tetragonal MnZnGa2 in P4/mmm, #123 was studied in r2SCAN, where its electric field gradient V_zz at Mn equals 0.58 ×10²¹ V/m², its Mn quadrupolar asymmetry parameter η_Q equals 0.00, its Mn quadrupolar coupling magnitude equals 4.66 MHz, its highest NQR transition frequency for Mn equals 1.40 MHz, its electric field gradient V_zz at Zn equals 2.13 ×10²¹ V/m² and its Zn quadrupolar asymmetry parameter η_Q equals 0.00.